Computed values

FeMn3Na3S8 (R-3m, no. 166); r2SCAN meta-GGA; net magnetization: 0.41 Bohr magnetons per atom
NpInPb2O8 (Cmmm, no. 65); r2SCAN meta-GGA; shortest Np–O bond length: 2.07 Å; shortest In–O bond length: 2.11 Å; shortest Pb–O bond length: 2.18 Å